DFT results

* unpassivated Si(100) reconstructed into asymmetric dimers with p(2×2) periodicity, band of the Si-Cl stretch of Cl bonded to Si (mixed with the motion of the slab's own bonds; one mode per cell) at the reacting site after the step SiMe3Cl → SiMe3* + Cl*, 1.2 nm² cell: rev-vdW-DF2 (remark: the product may have lower forms) avg. bond length (stretching bonds) 2.111 Å